Simulation summary

| Formula | Symmetry | System | Theory | Remark | Result |
|---|---|---|---|---|---|
| Pd3P | Pnma | (010) surface, 7.4 Å film | PBEsol | - | workfunction 4.8 eV |
| RuRhAl$_2$ | P4/mmm | - | PBE | - | DOS near E$_F$ (about ±0.2 eV) 0.401 states/eV per atom; average Fermi velocity 5.567 10⁵ m/s |
| CoNiAl$_2$(100) surface | P2$_1$ | thickness t = 13.7 Å | r2SCAN | doubtful: it includes the strain energy of another functional's geometry | γ$_{surf}$ 2.0 J/m² |
| CoGa$_3$(100) surface | P4$_2$/mnm | thickness t = 9.4 Å | PBE | - | γ$_{surf}$ 1.5 J/m² |
| LiAg$_2$Cd | Fm$\bar{3}$m | - | PBE+D3(BJ) | - | DOS near E$_F$ (about ±0.2 eV) 0.294 states/eV per atom; average Fermi velocity 12.11 10⁵ m/s |
| ZrMoS$_4$ | Pmma | ultrathin sheet, N = 2 layers | LDA | - | workfunction 6.4 eV |
| ZrO$_2$ (zirconium(IV) oxide) | Pca2$_1$ | (100) facet, thickness t = 5.3 Å | LDA | - | ionization energy 7.8 eV |
| wolframite InTaO4 | P2/c | - | PW91 | - | ΔH$_f$ -2.4 eV per atom |